Computed values

r²SCAN run on beta-Si3N4 in P63/m, Ge-H pair (Ge_Si–H_i), charge +1, C1 symmetry, atom: the defect's H, with 1 N as neighbours finished: distance H···N (to the nearest acceptor that the N-H faces) = 1.63 Å, distance N···N (to the nearest acceptor that the N-H faces) = 2.7 Å, angle N-H···N (to the nearest acceptor that the N-H faces) = 180 degrees
r²SCAN run on GaN, H-N pair (H_i–N_i), charge 0, C1 symmetry, atom: the defect's H, with 1 N as neighbours finished: distance H···N (to the nearest acceptor that the N-H faces) = 2.11 Å, distance N···N (to the nearest acceptor that the N-H faces) = 3.01 Å, angle N-H···N (to the nearest acceptor that the N-H faces) = 146 degrees